Within r2SCAN+rVV10, Sn₄O₉P₂ (I4̄2m) (remark: the crystal is unstable) is found to have an energy to give off O2 of 2.32 eV per molecule.
SrAcFeTaO6 (Pc) was studied in r2SCAN+U, where its energy to give off O2 equals 6.71 eV per molecule and its mass that the first step gives off as O2 equals 2.5 %.
Ra2BaIrO6 (P-1) was studied in r2SCAN, where its energy to give off O2 equals 4.22 eV per molecule and its mass that the first step gives off as O2 equals 5.5 %.
olivine cobalt(III) phosphate was studied in r2SCAN+U (remark: the crystal is unstable), where its energy to give off O2 equals -1.28 eV per molecule.